Computed values

HgMgO₂ [R3̄m, no. 166] by r2SCAN with HSE06 band edges (remark: only lower bounds) -> p-type doping limit above the VBM -0.07 eV, n-type doping limit (E_CBM − EF) -0.50 eV
Ga₃Pt₅(221) [Cmmm, no. 65], PtGa-terminated, with Pt₃Ga beneath by r2SCAN -> mean of the two principal surface stresses (tension positive) 3.9 N/m
AlHg₂AgTe₄ [I4̄2m, no. 121], N substitutional on Te (N_Te), in the growth environment that most promotes this defect by r2SCAN+rVV10 with HSE06 band edges -> formation energy ΔEf with the Fermi level at the center of the bandgap 4.06 eV
sinoite (Si₂N₂O), P-P pair (P_Si–P_Si) by HSE06 -> magnetic moment (q = +2) 0 Bohr magnetons, magnetic moment (q = 0) 0 Bohr magnetons, magnetic moment (q = -2) 0 Bohr magnetons
anatase (TiO₂), Mo substitutional on Ti (Mo_Ti) by HSE06 (remark: further charges may be stable) -> (2+/1+) double donor level above the valence band 2.79 eV, (2+/1+) double donor level below the conduction band 0.88 eV
Bi6ZnO8(SO4)2 [C2], (001) surface, ending in half a plane of O over O, from the bulk band edges by HSE06 -> CBM depth below vacuum 3.50 eV
TiMnAl2 [P4/mmm], (102) surface, ending in TiMnAl2 over TiMnAl2 by r2SCAN -> local moment on the manganese atoms nearest the surface 3.80 Bohr magnetons
wurtzite MgTe, Sb substitutional on Te (Sb_Te) by DD-RSH-CAM (remark: further charges may be stable) -> (3+/1+) transition level above the valence band 0.51 eV, (3+/1+) transition level below the conduction band 3.57 eV, (1+/0) donor level above the valence band 1.03 eV, donor ionization energy (1+/0) 3.05 eV, acceptor ionization energy (0/1-) 1.28 eV, (0/1-) acceptor level below the conduction band 2.80 eV
NbHf₃O [Pm3̄m, no. 221], neutral vacancy on the Hf sublattice (V_Hf), Hf-rich growth conditions by r2SCAN -> formation energy of the unrelaxed defect 2.52 eV, Δμ_tot 0.0 Bohr magnetons
BiSbTe3 [R3m], N on Te's site, site 3a at 0 0 0.82, in the growth that favours it most by r2SCAN+rVV10 with HSE06 band edges -> defect formation energy ΔHD,q (q = 0, EF = EV) 3.11 eV, defect formation energy ΔHD,q (q = -1, EF = EV) 3.12 eV
Mo₂C [P3̄1m, no. 162], isolated W impurity by r2SCAN (remark: it replaces Mo) -> solution energy at the solubility limit 0.15 eV, misfit volume ΔV 0.1 Å³ per solute atom
MnCoSb [Fm-3m], (110) surface, ending in MnCoSb over MnCoSb by r2SCAN -> mean E_surf 1.32 J/m², directionally averaged mean tensile surface stress f 0.7 N/m
scheelite-type ZrGeO₄, neutral vacancy on the Zr sublattice (V_Zr), Zr-rich growth conditions by r2SCAN -> energy of formation 17.23 eV
NiₓCa₁₋ₓNb₂O₆ (x = 0.25) [Pbcn, no. 60], random substitutional alloy by r2SCAN+U -> mean first-shell distance R for Ni–O pairs 2.14 angstrom, mean first-shell distance R for Ca–O pairs 2.34 angstrom
ZnS, He diffusing interstitially, zinc-blende, neutral by CCSD(T) embedded in RPA+ (remark: this method missed its lab check) -> migration barrier in all three dimensions 0.72 eV
AgIn$_5$S$_8$ [F$\bar{4}$3m], praseodymium at the silver position by r2SCAN with HSE06 band edges (remark: further charges may be stable; 4f levels left out) -> (2+/1+) double donor level above the valence band 0.90 eV, (2+/1+) double donor level below the conduction band 0.05 eV, (1+/0) donor level above the valence band 0.94 eV, donor ionization energy (1+/0) 0.01 eV
CuAlₓGa₁₋ₓS₂ (x = 0.625) [I4̄2d, no. 122], random substitutional alloy by r2SCAN -> heat of formation -0.87 eV/atom
Zn₂GeO₄(101̄1) [R3̄, no. 148], O-terminated, with Zn, Ge, O, Zn (out of ZnO) and 2 O beneath, from the bulk band edges by r2SCAN -> ionization energy 7.74 eV
TiPr₂O₅(210) [Pnma, no. 62], terminated by 3 O, with 2 O beneath, from the bulk band edges by r2SCAN (remark: 4f levels left out) -> CBM depth below vacuum 2.29 eV
SrAgₓCu₁₋ₓAs (x = 0.5) [P6₃/mmc, no. 194], random substitutional alloy by HSE06 -> theoretical band gap 0.69 eV
GaSr₃N₃ [P6₃/m, no. 176], La substitutional on Sr (La_Sr) by HSE06 -> (1+/0) donor level above the valence band 1.41 eV, donor ionization energy (1+/0) 0.02 eV
Zn₃V₄P₆O₂₄(001) [P1̄, no. 2], O-terminated, with V, O and P beneath by r2SCAN+U -> shift of the outer O atoms toward the vacuum, relative to the slab midplane -0.02 angstrom
CaGeO₃ [P1̄, no. 2], N substitutional on O (N_O), Wyckoff 2i, at 0.2 0.98 0.38 in direct coordinates by r2SCAN with HSE06 band edges (remark: further charges may be stable) -> zero-phonon line for electron capture in charge state 0 2.87 eV, Franck-Condon shift dFC for capture of an electron by a center of charge 0 1.25 eV, mean phonon energy Eph for capture of an electron by the 0 charge state 59 meV, lower limit on the Huang–Rhys factor for electron capture by a center of charge 0 21.2, classical barrier for nonradiative electron capture in the 0 charge state 0.52 eV, photoluminescence peak energy for radiative recombination of a conduction-band electron with the defect in charge state 0 1.62 eV
MgCu₂SiSe₄ [Pmn2₁, no. 31], neutral vacancy on the Se sublattice (V_Se), 2a position, fractional coordinates 0, 0.7, 0.34, selenium-rich environment by r2SCAN -> energy of formation 2.91 eV